First-principles data

Compound  Symmetry  Method  Remark  Hole conductivity effective mass (directional harmonic mean) [m0]
SnAlInGeO6  R3  DFT-LDA  -  1.526
N1 Nb1 O1  No. 12  GGA-PBEsol  doubtful  1.757